First-principles data

DFT-HSE06 predicts that Tl4SiS4 (#14) has a theoretical band gap of 2.65 eV. In the lab, Tl4SiS4 (phase not stated) shows a band gap of 2.2 eV.

an optimally tuned hybrid with spin-orbit coupling gives CsSb5S8 (#8) a theoretical band gap of 1.49 eV.